First-principles data

Calculations on a Tc substitutional on Si (TcSi) in zinc-blende Si<sub>0.5</sub>Ge<sub>0.5</sub> (ordered alloy, lowest-energy configuration for each charge state) with HSE06 (remark: not checked against measurements) yield a ΔE<sub>form</sub> at ε<sub>vol</sub> = -1.5% (hydrostatic), q = -1, E<sub>F</sub> at VBM of 15 meV, a ΔE<sub>form</sub> at ε<sub>vol</sub> = +1.5% (hydrostatic), q = -1, E<sub>F</sub> at VBM of -15 meV, a ΔE<sub>f</sub> at -2% biaxial strain in the (001) plane, lowest-energy defect orientation, q = -1, E<sub>F</sub> = E<sub>VBM</sub> of -85 meV, a ΔE<sub>f</sub> at +2% biaxial strain in the (001) plane, lowest-energy defect orientation, q = -1, E<sub>F</sub> = E<sub>VBM</sub> of -207 meV, a change in defect formation energy at -1% strain under uniaxial stress along [110] for charge state -1, most favorable orientation, Fermi level at the VBM of -67 meV and a change in defect formation energy at +1% strain under uniaxial stress along [110] for charge state -1, most favorable orientation, Fermi level at the VBM of -49 meV.
Calculations on a pair made of a Sr substitutional on Hf and a Ta substitutional on Hf (SrHf–TaHf) in ordered Hf<sub>0.5</sub>Zr<sub>0.5</sub>O<sub>2</sub> [Pc, #7] (ordered alloy, lowest-energy configuration for each charge state) with HSE06 (remark: not checked against measurements) yield a ΔE<sub>form</sub> at ε<sub>vol</sub> = -1.5% (hydrostatic), q = -1, E<sub>F</sub> at VBM of 214 meV, a ΔE<sub>form</sub> at ε<sub>vol</sub> = +1.5% (hydrostatic), q = -1, E<sub>F</sub> at VBM of -212 meV, a change in defect formation energy at -2% biaxial strain in the (001) plane for charge state -1, with the Fermi level at the VBM of 337 meV, a change in defect formation energy at +2% biaxial strain in the (001) plane for charge state -1, with the Fermi level at the VBM of -381 meV, a ΔE<sub>f</sub> (q = -1, E<sub>F</sub> = E<sub>VBM</sub>) at -1% strain under uniaxial stress along [100] of 31 meV and a ΔE<sub>f</sub> (q = -1, E<sub>F</sub> = E<sub>VBM</sub>) at +1% strain under uniaxial stress along [100] of -37 meV.
With HSE06, we obtain for a pair made of an In substitutional and a N substitutional (InGe–NGe) in Ge (energetically preferred configuration in each charge state) a ΔE<sub>form</sub> at ε<sub>vol</sub> = -1.5% (hydrostatic), q = -1, E<sub>F</sub> at VBM of -86 meV, a ΔE<sub>form</sub> at ε<sub>vol</sub> = +1.5% (hydrostatic), q = -1, E<sub>F</sub> at VBM of 78 meV, a ΔE<sub>f</sub> at -2% biaxial strain in the (001) plane, lowest-energy defect orientation, q = -1, E<sub>F</sub> = E<sub>VBM</sub> of -286 meV, a ΔE<sub>f</sub> at +2% biaxial strain in the (001) plane, lowest-energy defect orientation, q = -1, E<sub>F</sub> = E<sub>VBM</sub> of -72 meV, a change in defect formation energy at -1% strain under uniaxial stress along [110] for charge state -1, most favorable orientation, Fermi level at the VBM of -115 meV and a change in defect formation energy at +1% strain under uniaxial stress along [110] for charge state -1, most favorable orientation, Fermi level at the VBM of -24 meV.
With HSE06, we obtain for a pair made of a Mn substitutional on Ga and a Si substitutional on Ga (MnGa–SiGa) in GaN (energetically preferred configuration in each charge state) (remark: not checked against measurements) a ΔE<sub>form</sub> at ε<sub>vol</sub> = -1.5% (hydrostatic), q = +1, E<sub>F</sub> at VBM of -73 meV, a ΔE<sub>form</sub> at ε<sub>vol</sub> = +1.5% (hydrostatic), q = +1, E<sub>F</sub> at VBM of 70 meV, a change in defect formation energy at -2% biaxial strain in the (001) plane for charge state +1, with the Fermi level at the VBM of -68 meV, a change in defect formation energy at +2% biaxial strain in the (001) plane for charge state +1, with the Fermi level at the VBM of 139 meV, a change in defect formation energy at -1% strain under uniaxial stress along [100] for charge state +1, most favorable orientation, Fermi level at the VBM of 16 meV and a change in defect formation energy at +1% strain under uniaxial stress along [100] for charge state +1, most favorable orientation, Fermi level at the VBM of 17 meV.
Calculations on a pair made of a N substitutional on C and a Si vacancy defect (NC–VSi) in 3C-SiC [F-43m, #216] (energetically preferred configuration in each charge state) with HSE06 (remark: the spin is unsure; not checked against measurements) yield a change in defect formation energy at -1.5% volumetric strain under hydrostatic deformation, charge state 0 of 11 meV, a change in defect formation energy at +1.5% volumetric strain under hydrostatic deformation, charge state 0 of -24 meV, a change in defect formation energy at -2% biaxial strain in the (001) plane, most favorable orientation, charge state 0 of -57 meV, a change in defect formation energy at +2% biaxial strain in the (001) plane, most favorable orientation, charge state 0 of -110 meV, a strain-induced shift in formation energy for the lowest-energy defect orientation, uniaxial stress along [110], -1% strain, q = 0 of -38 meV and a strain-induced shift in formation energy for the lowest-energy defect orientation, uniaxial stress along [110], +1% strain, q = 0 of -44 meV.
Calculations on a pair made of a Sr substitutional on La and a Sr substitutional on La (SrLa–SrLa) in rhombohedral LaAlO<sub>3</sub> (energetically preferred configuration in each charge state) with HSE06 (remark: rough, as the host's stress is far from linear; depends on the cell's size; not checked against measurements) yield a change in defect formation energy at -1.5% volumetric strain under hydrostatic deformation, charge state 0 of 104 meV, a change in defect formation energy at +1.5% volumetric strain under hydrostatic deformation, charge state 0 of -111 meV, a strain-induced shift in formation energy for the lowest-energy defect orientation, uniaxial stress along [100], -1% strain, q = 0 of 20 meV and a strain-induced shift in formation energy for the lowest-energy defect orientation, uniaxial stress along [100], +1% strain, q = 0 of -40 meV.
Calculations on a Hf substitutional on Ga (HfGa) in GaAs (energetically preferred configuration in each charge state) with HSE06 yield a ΔE<sub>form</sub> at ε<sub>vol</sub> = -1.5% (hydrostatic), q = +1, E<sub>F</sub> at VBM of 93 meV, a ΔE<sub>form</sub> at ε<sub>vol</sub> = +1.5% (hydrostatic), q = +1, E<sub>F</sub> at VBM of -88 meV, a ΔE<sub>f</sub> at -2% biaxial strain in the (001) plane, lowest-energy defect orientation, q = +1, E<sub>F</sub> = E<sub>VBM</sub> of 210 meV, a ΔE<sub>f</sub> at +2% biaxial strain in the (001) plane, lowest-energy defect orientation, q = +1, E<sub>F</sub> = E<sub>VBM</sub> of -7 meV, a change in defect formation energy at -1% strain under uniaxial stress along [110] for charge state +1, most favorable orientation, Fermi level at the VBM of 91 meV and a change in defect formation energy at +1% strain under uniaxial stress along [110] for charge state +1, most favorable orientation, Fermi level at the VBM of -2 meV.
Calculations on a pair made of a Zn substitutional on In and an O vacancy defect (ZnIn–VO) in bixbyite In<sub>2</sub>O<sub>3</sub> [Ia-3, #206] (energetically preferred configuration in each charge state) with HSE06 (remark: not checked against measurements) yield a ΔE<sub>form</sub> at ε<sub>vol</sub> = -1.5% (hydrostatic), q = +1, E<sub>F</sub> at VBM of -32 meV, a ΔE<sub>form</sub> at ε<sub>vol</sub> = +1.5% (hydrostatic), q = +1, E<sub>F</sub> at VBM of 20 meV, a ΔE<sub>f</sub> at -2% biaxial strain in the (001) plane, lowest-energy defect orientation, q = +1, E<sub>F</sub> = E<sub>VBM</sub> of -48 meV, a ΔE<sub>f</sub> at +2% biaxial strain in the (001) plane, lowest-energy defect orientation, q = +1, E<sub>F</sub> = E<sub>VBM</sub> of 19 meV, a change in defect formation energy at -1% strain under uniaxial stress along [110] for charge state +1, most favorable orientation, Fermi level at the VBM of -38 meV and a change in defect formation energy at +1% strain under uniaxial stress along [110] for charge state +1, most favorable orientation, Fermi level at the VBM of -27 meV.
Calculations on a Ga substitutional on P (GaP) in InP (energetically preferred configuration in each charge state) with HSE06 (remark: the spin is unsure) yield a change in defect formation energy at -1.5% volumetric strain under hydrostatic deformation, charge state 0 of 69 meV, a change in defect formation energy at +1.5% volumetric strain under hydrostatic deformation, charge state 0 of -70 meV, a change in defect formation energy at -2% biaxial strain in the (001) plane, most favorable orientation, charge state 0 of -52 meV, a change in defect formation energy at +2% biaxial strain in the (001) plane, most favorable orientation, charge state 0 of -142 meV, a strain-induced shift in formation energy for the lowest-energy defect orientation, uniaxial stress along [110], -1% strain, q = 0 of 3 meV and a strain-induced shift in formation energy for the lowest-energy defect orientation, uniaxial stress along [110], +1% strain, q = 0 of -60 meV.
With HSE06, we obtain for a pair made of a Cl substitutional on O and a Fe substitutional on Ga (ClO–FeGa) in beta-Ga<sub>2</sub>O<sub>3</sub> (energetically preferred configuration in each charge state) (remark: the supercell may bias an open shell's anisotropy; not checked against measurements) a ΔE<sub>form</sub> at ε<sub>vol</sub> = -1.5% (hydrostatic), q = +1, E<sub>F</sub> at VBM of 193 meV, a ΔE<sub>form</sub> at ε<sub>vol</sub> = +1.5% (hydrostatic), q = +1, E<sub>F</sub> at VBM of -189 meV, a change in defect formation energy at -2% biaxial strain in the (001) plane for charge state +1, with the Fermi level at the VBM of 273 meV, a change in defect formation energy at +2% biaxial strain in the (001) plane for charge state +1, with the Fermi level at the VBM of -150 meV, a ΔE<sub>f</sub> (q = +1, E<sub>F</sub> = E<sub>VBM</sub>) at -1% strain under uniaxial stress along [100] of 15 meV and a ΔE<sub>f</sub> (q = +1, E<sub>F</sub> = E<sub>VBM</sub>) at +1% strain under uniaxial stress along [100] of -14 meV.
Calculations on a pair made of a C substitutional on Si and a Ga substitutional on Si (CSi–GaSi) in alpha-quartz SiO<sub>2</sub> [P3<sub>2</sub>21, #154] (energetically preferred configuration in each charge state) with HSE06 (remark: the supercell may bias an open shell's anisotropy; not checked against measurements) yield a change in defect formation energy at -1.5% volumetric strain under hydrostatic deformation, charge state 0 of -1 meV, a change in defect formation energy at +1.5% volumetric strain under hydrostatic deformation, charge state 0 of 5 meV, a formation energy at -2% (001) biaxial strain relative to the unstrained crystal, q = 0 of -22 meV, a formation energy at +2% (001) biaxial strain relative to the unstrained crystal, q = 0 of 27 meV, a strain-induced shift in formation energy for the lowest-energy defect orientation, uniaxial stress along [100], -1% strain, q = 0 of -76 meV and a strain-induced shift in formation energy for the lowest-energy defect orientation, uniaxial stress along [100], +1% strain, q = 0 of -40 meV.
Calculations on a pair made of a Na substitutional on Zn and interstitial Li (Na<sub>Zn</sub>–Li<sub>i</sub>) in ZnO (energetically preferred configuration in each charge state) with HSE06 (remark: not checked against measurements) yield a change in defect formation energy at -1.5% volumetric strain under hydrostatic deformation, charge state 0 of 124 meV, a change in defect formation energy at +1.5% volumetric strain under hydrostatic deformation, charge state 0 of -124 meV, a formation energy at -2% (001) biaxial strain relative to the unstrained crystal, q = 0 of 149 meV, a formation energy at +2% (001) biaxial strain relative to the unstrained crystal, q = 0 of -169 meV, a change in defect formation energy at -1% strain under uniaxial stress along [100], charge state 0 of 22 meV and a change in defect formation energy at +1% strain under uniaxial stress along [100], charge state 0 of -23 meV.
With HSE06, we obtain for a pair made of a P substitutional on Si and interstitial H (P<sub>Si</sub>–H<sub>i</sub>) in zircon-type ZrSiO<sub>4</sub> (energetically preferred configuration in each charge state) (remark: it may have changed its form; not checked against measurements) a ΔE<sub>form</sub> at ε<sub>vol</sub> = -1.5% (hydrostatic), q = -2, E<sub>F</sub> at VBM of 156 meV.
Calculations on a pair made of a C substitutional on O and a La substitutional on Al (CO–LaAl) in alpha-Al<sub>2</sub>O<sub>3</sub> [R-3c, #167] (energetically preferred configuration in each charge state) with HSE06 (remark: the supercell may bias an open shell's anisotropy; not checked against measurements) yield a ΔE<sub>form</sub> at ε<sub>vol</sub> = -1.5% (hydrostatic), q = -1, E<sub>F</sub> at VBM of 604 meV, a ΔE<sub>form</sub> at ε<sub>vol</sub> = +1.5% (hydrostatic), q = -1, E<sub>F</sub> at VBM of -592 meV, a change in defect formation energy at -2% biaxial strain in the (001) plane for charge state -1, with the Fermi level at the VBM of 1546 meV, a change in defect formation energy at +2% biaxial strain in the (001) plane for charge state -1, with the Fermi level at the VBM of -1680 meV, a change in defect formation energy at -1% strain under uniaxial stress along [100] for charge state -1, most favorable orientation, Fermi level at the VBM of 241 meV and a change in defect formation energy at +1% strain under uniaxial stress along [100] for charge state -1, most favorable orientation, Fermi level at the VBM of -327 meV.
Calculations on a Ni substitutional on Ga (NiGa) in GaP (energetically preferred configuration in each charge state) with HSE06 (remark: the spin is unsure; not checked against measurements) yield a change in defect formation energy at -1.5% volumetric strain under hydrostatic deformation, charge state 0 of -50 meV, a change in defect formation energy at +1.5% volumetric strain under hydrostatic deformation, charge state 0 of 46 meV, a change in defect formation energy at -2% biaxial strain in the (001) plane, most favorable orientation, charge state 0 of -88 meV, a change in defect formation energy at +2% biaxial strain in the (001) plane, most favorable orientation, charge state 0 of 62 meV, a strain-induced shift in formation energy for the lowest-energy defect orientation, uniaxial stress along [110], -1% strain, q = 0 of -20 meV and a strain-induced shift in formation energy for the lowest-energy defect orientation, uniaxial stress along [110], +1% strain, q = 0 of 16 meV.
Calculations on Be on B's site next to Be on B's site in BN [F-43m] (in its lowest form at each charge) with HSE06 (remark: not checked against measurements) yield a ΔE<sub>form</sub> at ε<sub>vol</sub> = -1.5% (hydrostatic), q = -1, E<sub>F</sub> at VBM of 207 meV, a ΔE<sub>form</sub> at ε<sub>vol</sub> = +1.5% (hydrostatic), q = -1, E<sub>F</sub> at VBM of -208 meV, a ΔE<sub>f</sub> at -2% biaxial strain in the (001) plane, lowest-energy defect orientation, q = -1, E<sub>F</sub> = E<sub>VBM</sub> of 143 meV, a ΔE<sub>f</sub> at +2% biaxial strain in the (001) plane, lowest-energy defect orientation, q = -1, E<sub>F</sub> = E<sub>VBM</sub> of -716 meV, a change in defect formation energy at -1% strain under uniaxial stress along [110] for charge state -1, most favorable orientation, Fermi level at the VBM of -44 meV and a change in defect formation energy at +1% strain under uniaxial stress along [110] for charge state -1, most favorable orientation, Fermi level at the VBM of -176 meV.
With HSE06, we obtain for a Sb substitutional on Zn (SbZn) in ZnTe (energetically preferred configuration in each charge state) (remark: not checked against measurements) a change in defect formation energy at -1.5% volumetric strain under hydrostatic deformation, charge state 0 of 104 meV, a change in defect formation energy at +1.5% volumetric strain under hydrostatic deformation, charge state 0 of -105 meV, a change in defect formation energy at -2% biaxial strain in the (001) plane, most favorable orientation, charge state 0 of 109 meV, a change in defect formation energy at +2% biaxial strain in the (001) plane, most favorable orientation, charge state 0 of -149 meV, a strain-induced shift in formation energy for the lowest-energy defect orientation, uniaxial stress along [110], -1% strain, q = 0 of 18 meV and a strain-induced shift in formation energy for the lowest-energy defect orientation, uniaxial stress along [110], +1% strain, q = 0 of -46 meV.
With HSE06, we obtain for a pair made of a Li substitutional on Al and a Zn substitutional on Al (LiAl–ZnAl) in AlN (energetically preferred configuration in each charge state) (remark: not checked against measurements) a ΔE<sub>form</sub> at ε<sub>vol</sub> = -1.5% (hydrostatic), q = -1, E<sub>F</sub> at VBM of 158 meV, a ΔE<sub>form</sub> at ε<sub>vol</sub> = +1.5% (hydrostatic), q = -1, E<sub>F</sub> at VBM of -166 meV, a change in defect formation energy at -2% biaxial strain in the (001) plane for charge state -1, with the Fermi level at the VBM of 524 meV, a change in defect formation energy at +2% biaxial strain in the (001) plane for charge state -1, with the Fermi level at the VBM of -625 meV, a change in defect formation energy at -1% strain under uniaxial stress along [100] for charge state -1, most favorable orientation, Fermi level at the VBM of 89 meV and a change in defect formation energy at +1% strain under uniaxial stress along [100] for charge state -1, most favorable orientation, Fermi level at the VBM of -129 meV.
With HSE06, we obtain for a pair made of an Au substitutional and a Sb substitutional (AuSi–SbSi) in Si (energetically preferred configuration in each charge state) a ΔE<sub>form</sub> at ε<sub>vol</sub> = -1.5% (hydrostatic), q = -1, E<sub>F</sub> at VBM of 138 meV, a ΔE<sub>form</sub> at ε<sub>vol</sub> = +1.5% (hydrostatic), q = -1, E<sub>F</sub> at VBM of -136 meV, a ΔE<sub>f</sub> at -2% biaxial strain in the (001) plane, lowest-energy defect orientation, q = -1, E<sub>F</sub> = E<sub>VBM</sub> of 40 meV, a ΔE<sub>f</sub> at +2% biaxial strain in the (001) plane, lowest-energy defect orientation, q = -1, E<sub>F</sub> = E<sub>VBM</sub> of -514 meV, a change in defect formation energy at -1% strain under uniaxial stress along [110] for charge state -1, most favorable orientation, Fermi level at the VBM of -78 meV and a change in defect formation energy at +1% strain under uniaxial stress along [110] for charge state -1, most favorable orientation, Fermi level at the VBM of -137 meV.
Calculations on a pair made of a La substitutional on Ca and an O substitutional on F (LaCa–OF) in fluorite CaF<sub>2</sub> (energetically preferred configuration in each charge state) with HSE06 (remark: not checked against measurements) yield a change in defect formation energy at -1.5% volumetric strain under hydrostatic deformation, charge state 0 of 83 meV, a change in defect formation energy at +1.5% volumetric strain under hydrostatic deformation, charge state 0 of -79 meV, a change in defect formation energy at -2% biaxial strain in the (001) plane, most favorable orientation, charge state 0 of 171 meV, a change in defect formation energy at +2% biaxial strain in the (001) plane, most favorable orientation, charge state 0 of -148 meV, a strain-induced shift in formation energy for the lowest-energy defect orientation, uniaxial stress along [110], -1% strain, q = 0 of 22 meV and a strain-induced shift in formation energy for the lowest-energy defect orientation, uniaxial stress along [110], +1% strain, q = 0 of -20 meV.
Calculations on a pair made of a Zr substitutional on Hf and interstitial Cu (Zr<sub>Hf</sub>–Cu<sub>i</sub>) in m-HfO<sub>2</sub> (energetically preferred configuration in each charge state) with HSE06 (remark: not checked against measurements) yield a ΔE<sub>form</sub> at ε<sub>vol</sub> = -1.5% (hydrostatic), q = -1, E<sub>F</sub> at VBM of 234 meV, a ΔE<sub>form</sub> at ε<sub>vol</sub> = +1.5% (hydrostatic), q = -1, E<sub>F</sub> at VBM of -207 meV, a change in defect formation energy at -2% biaxial strain in the (001) plane for charge state -1, with the Fermi level at the VBM of 505 meV, a change in defect formation energy at +2% biaxial strain in the (001) plane for charge state -1, with the Fermi level at the VBM of -403 meV, a ΔE<sub>f</sub> (q = -1, E<sub>F</sub> = E<sub>VBM</sub>) at -1% strain under uniaxial stress along [100] of 140 meV and a ΔE<sub>f</sub> (q = -1, E<sub>F</sub> = E<sub>VBM</sub>) at +1% strain under uniaxial stress along [100] of -136 meV.